Relaxed structures from a DFT study of these cases:
- bis(ethylcyclopentadienyl)ruthenium adsorbed on a full inhibitor layer of (dimethylamino)trimethylsilane (bound by SiMe3(NMe2) + H* → SiC3H9* + C2H7N; 2.5 per nm²) on amorphous Si2N2O with 1.7 NH2, 3.4 OH and 3.4 NH per nm²
- the reaction N-H* + Ru(EtCp)2 → N-Ru(EtCp)* + EtCpH (Ru(EtCp)2 = bis(ethylcyclopentadienyl)ruthenium) at a full inhibitor layer of (dimethylamino)trimethylsilane (bound by SiMe3(NMe2) + H* → SiC3H9* + C2H7N; 2.5 per nm²) on amorphous Si2N2O with 1.7 NH2, 3.4 OH and 3.4 NH per nm²
- the reaction O-H* + Ru(EtCp)2 → O-Ru(EtCp)* + EtCpH (Ru(EtCp)2 = bis(ethylcyclopentadienyl)ruthenium) at a full inhibitor layer of (dimethylamino)trimethylsilane (bound by SiMe3(NMe2) + H* → SiC3H9* + C2H7N; 2.5 per nm²) on amorphous Si2N2O with 1.7 NH2, 3.4 OH and 3.4 NH per nm²
- the reaction O-[C3H9Si]* + Ru(EtCp)2 → O-Ru(EtCp)* + [C3H9Si]EtCp (Ru(EtCp)2 = bis(ethylcyclopentadienyl)ruthenium) at a full inhibitor layer of (dimethylamino)trimethylsilane (bound by SiMe3(NMe2) + H* → SiC3H9* + C2H7N; 2.5 per nm²) on amorphous Si2N2O with 1.7 NH2, 3.4 OH and 3.4 NH per nm²
- bis(ethylcyclopentadienyl)ruthenium adsorbed on a full inhibitor layer of (dimethylamino)trimethylsilane (bound by SiMe3(NMe2) + H* → SiC3H9* + C2H7N; 2.5 per nm²), less one molecule per cell, on amorphous Si2N2O with 1.7 NH2, 3.4 OH and 3.4 NH per nm²
- the reaction O-H* + Ru(EtCp)2 → O-Ru(EtCp)* + EtCpH (Ru(EtCp)2 = bis(ethylcyclopentadienyl)ruthenium) at a full inhibitor layer of (dimethylamino)trimethylsilane (bound by SiMe3(NMe2) + H* → SiC3H9* + C2H7N; 2.5 per nm²), less one molecule per cell, on amorphous Si2N2O with 1.7 NH2, 3.4 OH and 3.4 NH per nm²
- the reaction N-H* + Ru(EtCp)2 → N-Ru(EtCp)* + EtCpH (Ru(EtCp)2 = bis(ethylcyclopentadienyl)ruthenium) at a full inhibitor layer of (dimethylamino)trimethylsilane (bound by SiMe3(NMe2) + H* → SiC3H9* + C2H7N; 2.5 per nm²), less one molecule per cell, on amorphous Si2N2O with 1.7 NH2, 3.4 OH and 3.4 NH per nm²
- the reaction O-[C3H9Si]* + Ru(EtCp)2 → O-Ru(EtCp)* + [C3H9Si]EtCp (Ru(EtCp)2 = bis(ethylcyclopentadienyl)ruthenium) at a full inhibitor layer of (dimethylamino)trimethylsilane (bound by SiMe3(NMe2) + H* → SiC3H9* + C2H7N; 2.5 per nm²), less one molecule per cell, on amorphous Si2N2O with 1.7 NH2, 3.4 OH and 3.4 NH per nm²

They can include metastable forms and reference structures, such as a clean host or a free molecule. Learned potentials proposed many of the starting structures, and made any amorphous part.

A slab (C23H66N38O18RuSi38), relaxed in r2SCAN+rVV10 with the first 43 atoms held:
184
Lattice="10.922 0 0 0.0679 10.7905 0 0 0 32.5" pbc="T T F"
H 0.708 9.594 6
H 10.115 7.177 6.79
N 0.896 10.101 6.853
H 7.609 5.787 6.981
H 4.85 7.588 7.139
H 3.106 3.447 7.18
H 0.412 4.178 7.151
H 6.426 8.573 7.28
H 3.903 5.499 7.486
H 7.761 3.693 7.649
O 9.733 1.228 7.785
H 4.053 0.94 7.923
N 7.094 8.241 7.956
Si 10.594 10.637 7.956
N 2.712 3.195 8.079
Si 4.576 6.609 8.206
Si 7.427 6.565 8.23
Si 10.137 7.73 8.165
N 9.49 9.339 8.226
N 7.232 0.273 8.261
Si 1.631 9.395 8.302
H 3.095 9.39 8.338
N 7.762 3.069 8.437
Si 1.142 3.917 8.402
H 6.286 0.528 8.525
Si 8.35 1.501 8.583
N 0.922 7.84 8.628
Si 3.59 1.934 8.909
Si 7.85 9.495 8.861
N 6.018 6.035 9.082
N 8.939 6.819 9.06
N 0.775 10.541 9.269
N 3.588 7.161 9.469
O 0.424 2.97 9.571
N 1.164 5.246 9.554
Si 1.85 6.815 9.665
O 4.874 2.335 9.835
O 2.588 1.441 10.069
Si 8.107 3.356 10.133
N 8.503 1.684 10.305
N 9.365 4.446 10.44
Si 9.002 6.091 10.548
Si 0.161 4.258 10.594
Si 1.448 0.45 10.612
N 7.66 9.65 10.615
Si 6.162 5.465 10.73
N 6.687 3.828 10.951
Si 3.833 7.177 11.178
Si 7.769 0.531 11.253
Si 5.565 2.569 11.295
O 10.338 6.621 11.28
N 2.098 7.264 11.343
O 2.442 10.039 11.257
N 7.526 6.307 11.386
O 4.793 5.893 11.496
N 0.435 1.042 11.917
N 6.269 1.101 11.956
O 4.403 8.386 12.099
Si 1.796 8.792 12.055
N 0.128 9.126 12.119
O 4.619 3.392 12.314
N 0.434 4.025 12.324
Si 7.962 9.197 12.331
N 8.788 10.724 12.543
Si 10.423 7.64 12.551
Si 10.453 10.631 12.731
Si 0.857 2.428 12.881
Si 8.012 6.396 13.026
N 8.828 7.901 12.983
N 2.484 2.254 13.297
Si 5.949 0.162 13.44
N 6.648 9.301 13.445
Si 3.711 3.384 13.632
Si 3.994 8.975 13.612
Si 10.773 5.075 13.709
N 0.378 6.744 13.691
N 2.316 8.696 13.692
N 4.339 10.668 13.706
N 9.016 5.151 13.751
O 3.231 4.816 14.21
Si 3.285 1.119 14.344
O 0.042 2.174 14.303
N 6.865 6.396 14.262
O 10.649 10.53 14.383
O 6.622 1.004 14.672
Si 1.374 7.702 14.742
Si 6.407 8.02 14.702
O 6.811 3.699 14.842
N 4.396 2.383 14.85
N 4.737 8.158 14.891
Si 7.748 5.02 14.967
N 0.637 4.587 15.163
Si 0.394 0.902 15.264
H 4.163 7.44 15.328
N 2.072 0.571 15.389
Si 6.021 2.367 15.354
Si 2.25 5.056 15.516
H 10.794 9.148 15.452
H 0.305 3.742 15.599
N 2.347 6.74 15.771
O 0.49 8.517 15.858
H 2.336 10.544 15.954
O 7.185 8.271 16.098
H 8.002 0.215 16.263
N 8.396 5.089 16.537
H 9.152 5.749 16.669
H 2.128 6.994 16.728
O 10.741 1.075 16.754
O 2.745 4.318 16.871
N 6.203 2.365 17.055
H 5.035 6.51 17.133
H 4.943 10.225 17.061
H 5.65 4.843 17.156
H 9.265 10.142 17.216
C 8.252 10.542 17.232
H 7.757 5.134 17.318
H 7.163 2.48 17.359
H 5.816 1.571 17.546
Si 7.12 9.122 17.5
C 5.131 5.607 17.738
H 2.782 1.223 17.879
C 5.361 9.636 17.884
H 8.149 0.517 18.004
H 0.793 3.757 17.993
H 4.703 8.774 18.021
Si 3.491 4.896 18.239
Si 0.326 1.344 18.318
H 10.013 3.446 18.343
H 2.161 10.428 18.264
C 2.067 0.703 18.516
C 0.115 3.167 18.609
H 5.736 5.843 18.617
H 8.806 7.695 18.581
H 2.661 7.232 18.719
H 1.356 6.044 18.848
H 5.314 10.236 18.798
C 7.824 8.075 18.88
H 4.23 2.666 19.01
C 2.418 6.216 19.043
H 6.572 3.734 19.199
H 7.206 7.229 19.183
H 10.201 10.167 19.408
C 3.713 3.515 19.456
C 10.242 0.444 19.609
H 2.393 0.796 19.554
H 0.271 3.435 19.657
H 8.763 5.234 19.703
H 9.253 0.873 19.771
H 7.981 8.702 19.763
H 2.757 3.169 19.854
C 7.187 3.691 20.084
H 2.55 6.194 20.129
H 4.323 3.877 20.289
C 8.346 4.48 20.353
H 10.794 0.546 20.55
H 10.783 5.984 20.725
H 5 6.86 20.711
C 6.981 2.821 21.197
H 6.181 2.103 21.299
C 8.872 4.1 21.63
C 5.404 6.522 21.653
C 10.525 6.005 21.786
Ru 6.848 4.892 21.881
H 9.708 6.719 21.911
H 7.237 7.784 21.895
C 8.017 3.074 22.147
H 10.934 3.915 22.093
C 10.114 4.623 22.278
H 3.945 4.952 22.31
H 0.475 6.373 22.329
C 6.584 7.018 22.285
C 4.844 5.517 22.5
H 8.142 2.577 23.098
H 9.97 4.636 23.363
C 6.767 6.323 23.524
C 5.682 5.396 23.65
H 8.744 6.898 24.056
H 5.527 4.724 24.481
C 7.818 6.592 24.55
H 7.183 8.614 25.027
H 8.04 5.664 25.087
C 7.383 7.673 25.543
H 6.468 7.378 26.061
H 8.156 7.852 26.293

A slab (C23H66N38O18RuSi38), relaxed in r2SCAN+rVV10 with the first 43 atoms held:
184
Lattice="10.922 0 0 0.0679 10.7905 0 0 0 32.5" pbc="T T F"
H 0.708 9.594 6
H 10.115 7.177 6.79
N 0.896 10.101 6.853
H 7.609 5.787 6.981
H 4.85 7.588 7.139
H 3.106 3.447 7.18
H 0.412 4.178 7.151
H 6.426 8.573 7.28
H 3.903 5.499 7.486
H 7.761 3.693 7.649
O 9.733 1.228 7.785
H 4.053 0.94 7.923
N 7.094 8.241 7.956
Si 10.594 10.637 7.956
N 2.712 3.195 8.079
Si 4.576 6.609 8.206
Si 7.427 6.565 8.23
Si 10.137 7.73 8.165
N 9.49 9.339 8.226
N 7.232 0.273 8.261
Si 1.631 9.395 8.302
H 3.095 9.39 8.338
N 7.762 3.069 8.437
Si 1.142 3.917 8.402
H 6.286 0.528 8.525
Si 8.35 1.501 8.583
N 0.922 7.84 8.628
Si 3.59 1.934 8.909
Si 7.85 9.495 8.861
N 6.018 6.035 9.082
N 8.939 6.819 9.06
N 0.775 10.541 9.269
N 3.588 7.161 9.469
O 0.424 2.97 9.571
N 1.164 5.246 9.554
Si 1.85 6.815 9.665
O 4.874 2.335 9.835
O 2.588 1.441 10.069
Si 8.107 3.356 10.133
N 8.503 1.684 10.305
N 9.365 4.446 10.44
Si 9.002 6.091 10.548
Si 0.161 4.258 10.594
Si 1.449 0.449 10.611
N 7.655 9.653 10.613
Si 6.163 5.466 10.73
N 6.687 3.83 10.951
Si 3.834 7.174 11.176
Si 7.765 0.535 11.254
Si 5.562 2.575 11.298
O 10.34 6.618 11.279
N 2.101 7.261 11.343
O 2.445 10.039 11.258
N 7.526 6.309 11.387
O 4.794 5.891 11.496
N 0.43 1.038 11.912
N 6.275 1.114 11.971
O 4.409 8.381 12.096
Si 1.8 8.789 12.053
N 0.132 9.119 12.11
O 4.609 3.404 12.308
N 0.426 4.022 12.328
Si 7.962 9.197 12.324
Si 10.426 7.637 12.55
N 8.788 10.723 12.539
Si 10.451 10.623 12.719
Si 0.848 2.423 12.879
Si 8.013 6.4 13.028
N 8.831 7.904 12.98
N 2.478 2.252 13.276
N 6.651 9.303 13.438
Si 5.959 0.165 13.451
Si 3.695 3.387 13.622
Si 4.004 8.972 13.608
Si 10.763 5.072 13.716
N 0.378 6.739 13.692
N 2.326 8.685 13.689
N 4.347 10.665 13.69
N 9.01 5.156 13.755
O 3.216 4.801 14.243
Si 3.286 1.113 14.315
O 0.043 2.157 14.306
N 6.864 6.4 14.265
O 10.644 10.508 14.368
O 6.615 0.988 14.71
Si 1.384 7.691 14.737
Si 6.419 8.032 14.697
N 4.381 2.383 14.833
O 6.827 3.65 14.751
Si 7.72 4.994 14.949
N 4.749 8.166 14.898
Si 0.406 0.871 15.242
N 0.625 4.575 15.168
N 2.079 0.536 15.345
Si 6 2.372 15.34
H 4.181 7.436 15.325
Si 2.229 5.042 15.546
H 10.804 9.133 15.452
H 0.256 3.765 15.641
N 2.352 6.729 15.772
O 0.514 8.518 15.859
H 2.34 10.473 15.855
O 7.23 8.33 16.064
H 7.828 0.333 16.5
N 8.263 5.011 16.548
O 10.781 1.003 16.747
H 2.131 7.01 16.721
O 2.681 4.325 16.939
H 8.76 5.81 16.91
N 6.077 2.445 17.048
H 9.204 10.223 17.224
H 7.709 4.55 17.254
H 4.928 6.431 17.282
H 4.997 10.274 17.272
C 8.183 10.562 17.388
H 5.241 2.131 17.521
H 6.888 2.076 17.525
Si 7.125 9.061 17.531
H 2.771 1.668 17.777
H 4.681 8.633 17.827
H 5.584 4.915 17.9
C 5.352 9.486 17.942
H 2.676 10.715 18.045
C 4.885 5.727 18.116
H 8.114 0.424 18.263
Si 0.413 1.014 18.314
C 2.275 0.908 18.382
Si 3.192 5.005 18.368
H 0.159 3.467 18.517
H 0.949 6.103 18.584
H 8.917 7.725 18.572
H 7.357 6.905 18.742
H 2.222 7.326 18.677
H 0.06 9.399 18.693
C 7.853 7.876 18.78
H 9.591 2.627 18.959
C 10.681 2.597 19.045
C 1.959 6.301 18.955
H 5.22 6.252 19.015
H 5.263 9.848 18.971
C 10.825 10.312 19.276
H 2.599 1.011 19.422
H 3.989 2.92 19.507
H 5.718 1.168 19.615
H 9.781 10.347 19.582
C 3.302 3.738 19.723
H 7.773 8.258 19.802
H 2.329 3.312 19.97
H 6.304 3.775 19.979
H 1.91 6.282 20.048
H 10.928 2.69 20.105
C 6.509 1.562 20.235
H 0.517 10.234 20.179
C 6.822 2.943 20.433
H 3.682 4.245 20.616
H 7.318 5.762 20.87
C 7.427 0.787 21.008
H 9.446 4.485 21.04
H 7.522 10.5 21.069
C 7.933 3.033 21.334
C 8.3 1.694 21.683
C 8.639 4.283 21.756
C 7.734 5.506 21.846
H 8.29 6.375 22.201
H 9.109 1.419 22.346
Ru 6.249 2.044 22.336
H 3.334 2.14 22.252
H 6.901 5.318 22.525
H 9.125 4.104 22.72
C 4.157 2.104 22.95
H 4.552 10.699 23.249
H 4.616 4.27 23.304
C 4.767 0.926 23.475
C 4.84 3.231 23.502
C 5.824 1.328 24.347
C 5.875 2.76 24.372
H 8.634 2.708 24.584
H 6.913 4.575 24.714
H 6.474 0.663 24.895
C 6.773 3.612 25.213
C 8.128 2.981 25.511
H 8.023 2.076 26.11
H 8.765 3.672 26.065
H 6.263 3.833 26.159

A slab (C23H66N38O18RuSi38), relaxed in r2SCAN+rVV10 with the first 43 atoms held:
184
Lattice="10.922 0 0 0.0679 10.7905 0 0 0 32.5" pbc="T T F"
H 0.708 9.594 6
H 10.115 7.177 6.79
N 0.896 10.101 6.853
H 7.609 5.787 6.981
H 4.85 7.588 7.139
H 3.106 3.447 7.18
H 0.412 4.178 7.151
H 6.426 8.573 7.28
H 3.903 5.499 7.486
H 7.761 3.693 7.649
O 9.733 1.228 7.785
H 4.053 0.94 7.923
N 7.094 8.241 7.956
Si 10.594 10.637 7.956
N 2.712 3.195 8.079
Si 4.576 6.609 8.206
Si 7.427 6.565 8.23
Si 10.137 7.73 8.165
N 9.49 9.339 8.226
N 7.232 0.273 8.261
Si 1.631 9.395 8.302
H 3.095 9.39 8.338
N 7.762 3.069 8.437
Si 1.142 3.917 8.402
H 6.286 0.528 8.525
Si 8.35 1.501 8.583
N 0.922 7.84 8.628
Si 3.59 1.934 8.909
Si 7.85 9.495 8.861
N 6.018 6.035 9.082
N 8.939 6.819 9.06
N 0.775 10.541 9.269
N 3.588 7.161 9.469
O 0.424 2.97 9.571
N 1.164 5.246 9.554
Si 1.85 6.815 9.665
O 4.874 2.335 9.835
O 2.588 1.441 10.069
Si 8.107 3.356 10.133
N 8.503 1.684 10.305
N 9.365 4.446 10.44
Si 9.002 6.091 10.548
Si 0.161 4.258 10.594
Si 1.449 0.449 10.612
N 7.659 9.651 10.614
Si 6.163 5.466 10.73
N 6.688 3.83 10.951
Si 3.833 7.176 11.177
Si 7.768 0.532 11.252
Si 5.563 2.572 11.296
O 10.34 6.619 11.28
N 2.099 7.262 11.343
O 2.443 10.039 11.258
N 7.526 6.309 11.388
O 4.793 5.892 11.496
N 0.433 1.04 11.915
N 6.27 1.105 11.956
O 4.405 8.386 12.093
Si 1.798 8.79 12.055
N 0.13 9.123 12.114
O 4.618 3.395 12.316
N 0.432 4.022 12.326
Si 7.963 9.199 12.329
N 8.789 10.725 12.542
Si 10.426 7.639 12.55
Si 10.453 10.627 12.726
Si 0.855 2.424 12.88
Si 8.014 6.403 13.029
N 8.832 7.905 12.982
N 2.484 2.252 13.287
Si 5.952 0.164 13.438
N 6.651 9.304 13.444
Si 3.704 3.385 13.631
Si 3.997 8.972 13.607
Si 10.77 5.073 13.71
N 9.015 5.154 13.748
N 0.379 6.741 13.692
N 2.32 8.686 13.691
N 4.343 10.664 13.696
O 3.22 4.809 14.226
Si 3.288 1.115 14.329
O 0.046 2.163 14.306
N 6.878 6.409 14.277
O 10.648 10.519 14.377
O 6.615 1.008 14.674
Si 1.379 7.694 14.743
Si 6.411 8.031 14.706
N 4.389 2.382 14.849
O 6.804 3.699 14.805
N 4.738 8.152 14.885
Si 7.747 5.013 14.96
N 0.625 4.58 15.166
Si 0.406 0.885 15.255
Si 6.014 2.378 15.343
H 4.171 7.426 15.317
N 2.079 0.549 15.363
H 10.802 9.144 15.45
Si 2.235 5.043 15.533
H 0.278 3.745 15.612
N 2.342 6.728 15.78
O 0.5 8.516 15.859
H 2.345 10.511 15.911
O 7.175 8.324 16.103
H 8.034 0.311 16.238
N 8.383 5.035 16.531
H 9.096 5.721 16.736
H 2.118 6.99 16.734
O 10.776 1.04 16.755
O 2.707 4.301 16.897
H 4.915 10.38 16.877
N 6.198 2.415 17.045
H 5.568 5.01 17.113
H 9.236 10.167 17.193
C 8.247 10.621 17.202
H 7.164 2.456 17.347
H 7.768 4.908 17.321
H 4.908 6.647 17.271
H 5.75 1.659 17.548
Si 7.052 9.248 17.456
C 5.29 9.809 17.731
H 2.83 1.327 17.816
C 5.042 5.693 17.783
H 4.616 8.959 17.865
H 8.178 0.588 17.986
H 0.604 3.635 18.184
H 2.388 10.458 18.158
Si 0.387 1.181 18.325
Si 3.436 4.893 18.269
C 2.186 0.715 18.446
H 5.212 10.432 18.628
H 9.899 3.16 18.681
H 5.673 5.86 18.66
H 8.618 7.822 18.686
C 0.04 2.94 18.81
H 2.415 7.161 18.759
H 1.239 5.852 18.945
C 7.641 8.256 18.92
H 4.29 2.695 19.032
C 2.286 6.13 19.099
H 10.517 9.776 19.14
H 6.973 7.452 19.227
H 6.643 3.771 19.255
C 10.442 0.016 19.501
H 2.522 0.804 19.482
C 3.742 3.522 19.481
H 8.534 5.695 19.474
H 9.412 0.292 19.728
H 7.789 8.916 19.779
H 0.288 3.134 19.856
H 2.814 3.135 19.904
C 7.364 3.873 20.053
C 8.366 4.887 20.169
H 2.457 6.133 20.179
H 4.355 3.919 20.297
H 10.42 6.939 20.279
H 0.081 0.036 20.441
H 4.777 6.64 20.868
C 7.478 3.015 21.191
H 6.854 2.16 21.405
C 9.109 4.665 21.374
C 10.326 6.889 21.365
H 0.286 4.936 21.524
H 9.408 7.413 21.638
C 5.303 6.384 21.777
H 0.254 7.427 21.79
Ru 7.016 5.038 21.862
C 10.293 5.447 21.855
H 6.905 7.946 21.882
C 8.549 3.504 22.003
C 6.429 7.08 22.318
H 4.203 4.576 22.527
C 4.999 5.295 22.654
H 8.879 3.082 22.941
H 10.311 5.42 22.949
C 6.833 6.426 23.527
C 5.939 5.323 23.729
H 8.727 7.323 23.893
C 7.91 6.872 24.463
H 5.984 4.625 24.552
H 8.328 5.999 24.973
H 6.991 8.763 24.999
C 7.387 7.874 25.494
H 6.579 7.437 26.083
H 8.178 8.187 26.177

A slab (C9H48N38O18Si38), relaxed in r2SCAN+rVV10 with the first 43 atoms held:
151
Lattice="10.922 0 0 0.0679 10.7905 0 0 0 27.5" pbc="T T F"
H 0.708 9.594 6
H 10.115 7.177 6.79
N 0.896 10.101 6.853
H 7.609 5.787 6.981
H 4.85 7.588 7.139
H 3.106 3.447 7.18
H 0.412 4.178 7.151
H 6.426 8.573 7.28
H 3.903 5.499 7.486
H 7.761 3.693 7.649
O 9.733 1.228 7.785
H 4.053 0.94 7.923
N 7.094 8.241 7.956
Si 10.594 10.637 7.956
N 2.712 3.195 8.079
Si 4.576 6.609 8.206
Si 7.427 6.565 8.23
Si 10.137 7.73 8.165
N 9.49 9.339 8.226
N 7.232 0.273 8.261
Si 1.631 9.395 8.302
H 3.095 9.39 8.338
N 7.762 3.069 8.437
Si 1.142 3.917 8.402
H 6.286 0.528 8.525
Si 8.35 1.501 8.583
N 0.922 7.84 8.628
Si 3.59 1.934 8.909
Si 7.85 9.495 8.861
N 6.018 6.035 9.082
N 8.939 6.819 9.06
N 0.775 10.541 9.269
N 3.588 7.161 9.469
O 0.424 2.97 9.571
N 1.164 5.246 9.554
Si 1.85 6.815 9.665
O 4.874 2.335 9.835
O 2.588 1.441 10.069
Si 8.107 3.356 10.133
N 8.503 1.684 10.305
N 9.365 4.446 10.44
Si 9.002 6.091 10.548
Si 0.161 4.258 10.594
Si 1.449 0.448 10.611
N 7.659 9.651 10.615
Si 6.162 5.465 10.73
N 6.687 3.829 10.95
Si 3.834 7.175 11.177
Si 7.768 0.532 11.252
Si 5.563 2.572 11.297
O 10.339 6.621 11.278
N 2.099 7.262 11.343
O 2.443 10.038 11.256
N 7.526 6.308 11.387
O 4.794 5.891 11.496
N 0.434 1.04 11.914
N 6.272 1.107 11.959
O 4.407 8.383 12.095
Si 1.798 8.79 12.054
N 0.13 9.123 12.117
O 4.621 3.397 12.318
N 0.432 4.023 12.325
Si 7.963 9.198 12.329
Si 10.425 7.639 12.55
N 8.789 10.724 12.54
Si 10.453 10.629 12.727
Si 0.859 2.425 12.877
Si 8.011 6.398 13.028
N 8.83 7.902 12.98
N 2.487 2.251 13.284
Si 5.954 0.166 13.443
N 6.651 9.305 13.443
Si 3.708 3.383 13.634
Si 3.999 8.973 13.608
Si 10.768 5.072 13.71
N 0.378 6.74 13.688
N 2.322 8.687 13.689
N 4.345 10.664 13.694
N 9.011 5.149 13.752
O 3.221 4.803 14.233
Si 3.29 1.113 14.327
O 0.05 2.167 14.302
N 6.868 6.405 14.268
O 10.645 10.524 14.378
O 6.617 1.007 14.681
Si 1.378 7.695 14.738
Si 6.413 8.031 14.702
N 4.392 2.377 14.848
O 6.8 3.705 14.844
N 4.741 8.16 14.89
Si 7.744 5.023 14.969
N 0.622 4.584 15.17
Si 0.407 0.888 15.252
H 4.172 7.435 15.323
N 2.08 0.546 15.358
Si 6.014 2.372 15.362
Si 2.233 5.046 15.535
H 10.79 9.132 15.457
H 0.29 3.733 15.597
N 2.345 6.732 15.772
O 0.499 8.512 15.856
H 2.344 10.507 15.905
O 7.194 8.306 16.091
H 8.008 0.263 16.286
N 8.387 5.09 16.541
H 9.16 5.73 16.668
H 2.12 6.998 16.724
O 10.783 1.063 16.752
O 2.696 4.318 16.911
H 4.957 10.269 17.026
N 6.177 2.388 17.063
H 5.582 4.859 17.163
H 5.022 6.549 17.166
H 9.272 10.164 17.212
C 8.264 10.573 17.246
H 7.745 5.17 17.318
H 7.115 2.572 17.394
Si 7.12 9.155 17.496
H 5.808 1.591 17.564
H 2.852 1.466 17.785
C 5.087 5.633 17.754
C 5.36 9.678 17.853
H 8.175 0.54 18.029
H 4.698 8.818 17.98
H 2.467 10.582 18.142
H 0.542 3.692 18.188
Si 0.411 1.228 18.314
Si 3.435 4.95 18.262
C 2.231 0.835 18.421
H 5.702 5.833 18.634
H 8.775 7.698 18.586
H 9.85 3.162 18.653
H 2.563 7.29 18.663
C 10.917 2.975 18.805
H 5.3 10.278 18.767
H 1.281 6.084 18.853
C 7.791 8.082 18.87
C 2.344 6.281 19.024
H 7.15 7.234 19.112
H 10.661 9.781 19.102
H 4.313 2.821 19.174
C 10.532 0.012 19.485
H 2.566 0.941 19.456
C 3.694 3.636 19.548
H 9.49 0.222 19.72
H 7.925 8.671 19.782
H 0.228 3.176 19.853
H 2.755 3.225 19.917
H 2.494 6.301 20.107
H 0.176 0.043 20.421
H 4.213 4.094 20.395

A slab (C9H48N38O18Si38), relaxed in r2SCAN+rVV10 with the first 43 atoms held:
151
Lattice="10.922 0 0 0.0679 10.7905 0 0 0 27.5" pbc="T T F"
H 0.708 9.594 6
H 10.115 7.177 6.79
N 0.896 10.101 6.853
H 7.609 5.787 6.981
H 4.85 7.588 7.139
H 3.106 3.447 7.18
H 0.412 4.178 7.151
H 6.426 8.573 7.28
H 3.903 5.499 7.486
H 7.761 3.693 7.649
O 9.733 1.228 7.785
H 4.053 0.94 7.923
N 7.094 8.241 7.956
Si 10.594 10.637 7.956
N 2.712 3.195 8.079
Si 4.576 6.609 8.206
Si 7.427 6.565 8.23
Si 10.137 7.73 8.165
N 9.49 9.339 8.226
N 7.232 0.273 8.261
Si 1.631 9.395 8.302
H 3.095 9.39 8.338
N 7.762 3.069 8.437
Si 1.142 3.917 8.402
H 6.286 0.528 8.525
Si 8.35 1.501 8.583
N 0.922 7.84 8.628
Si 3.59 1.934 8.909
Si 7.85 9.495 8.861
N 6.018 6.035 9.082
N 8.939 6.819 9.06
N 0.775 10.541 9.269
N 3.588 7.161 9.469
O 0.424 2.97 9.571
N 1.164 5.246 9.554
Si 1.85 6.815 9.665
O 4.874 2.335 9.835
O 2.588 1.441 10.069
Si 8.107 3.356 10.133
N 8.503 1.684 10.305
N 9.365 4.446 10.44
Si 9.002 6.091 10.548
Si 0.161 4.258 10.594
Si 1.449 0.449 10.612
N 7.657 9.651 10.615
Si 6.162 5.465 10.73
N 6.687 3.829 10.95
Si 3.834 7.176 11.177
Si 7.768 0.533 11.254
Si 5.563 2.572 11.298
O 10.34 6.621 11.278
N 2.099 7.262 11.343
O 2.444 10.038 11.256
N 7.525 6.308 11.386
O 4.793 5.891 11.496
N 0.436 1.041 11.916
N 6.272 1.106 11.962
O 4.406 8.386 12.093
Si 1.798 8.791 12.054
N 0.13 9.125 12.116
O 4.619 3.395 12.319
N 0.437 4.023 12.324
Si 7.963 9.198 12.33
Si 10.425 7.641 12.549
N 8.789 10.725 12.543
Si 10.453 10.63 12.728
Si 0.862 2.426 12.878
Si 8.013 6.4 13.026
N 8.831 7.903 12.98
N 2.487 2.252 13.293
Si 5.953 0.163 13.446
N 6.651 9.302 13.446
Si 3.712 3.381 13.64
Si 3.996 8.97 13.608
N 9.014 5.148 13.742
Si 10.77 5.074 13.707
N 0.376 6.743 13.69
N 2.32 8.688 13.69
N 4.343 10.663 13.698
O 3.225 4.804 14.236
Si 3.29 1.113 14.336
O 0.048 2.167 14.302
N 6.875 6.404 14.271
O 10.646 10.525 14.38
O 6.616 1 14.688
Si 1.376 7.697 14.741
Si 6.408 8.026 14.706
O 6.794 3.706 14.811
N 4.397 2.375 14.853
N 4.736 8.148 14.883
Si 7.747 5.014 14.957
N 0.62 4.584 15.168
Si 0.405 0.891 15.257
H 4.171 7.427 15.326
N 2.077 0.549 15.368
Si 6.024 2.374 15.359
Si 2.231 5.046 15.534
H 10.795 9.143 15.454
H 0.294 3.724 15.581
N 2.337 6.731 15.778
O 0.497 8.517 15.857
H 2.341 10.513 15.92
O 7.169 8.299 16.107
H 8.095 0.205 16.224
N 8.396 5.06 16.527
H 9.19 5.676 16.648
H 5.432 5.121 16.714
H 2.099 6.988 16.729
O 10.772 1.071 16.753
H 4.986 10.457 16.845
O 2.694 4.316 16.909
N 6.225 2.421 17.053
H 9.273 10.096 17.245
C 8.286 10.556 17.212
H 7.157 2.685 17.348
H 7.764 5.153 17.309
H 5.06 6.715 17.389
Si 7.052 9.217 17.465
H 5.939 1.604 17.575
C 5.125 5.65 17.618
C 5.305 9.847 17.695
H 2.832 1.437 17.809
H 4.589 9.026 17.778
H 8.204 0.565 17.95
H 0.575 3.708 18.175
Si 3.513 4.931 18.22
H 2.419 10.565 18.183
Si 0.386 1.248 18.319
C 2.195 0.825 18.447
H 5.904 5.51 18.371
H 9.868 3.221 18.639
H 2.575 7.248 18.625
H 5.215 10.449 18.606
H 8.499 7.683 18.748
C 10.929 3.008 18.792
C 7.541 8.176 18.936
H 4.392 2.773 19.057
H 1.419 5.989 19.086
C 2.48 6.252 19.067
H 6.804 7.41 19.179
H 10.593 9.829 19.158
C 10.47 0.073 19.505
H 2.524 0.941 19.483
C 3.815 3.597 19.473
H 9.426 0.304 19.712
H 0.245 3.204 19.84
H 7.668 8.809 19.819
H 2.883 3.205 19.881
H 2.806 6.347 20.106
H 4.386 4.028 20.3
H 0.094 0.129 20.451
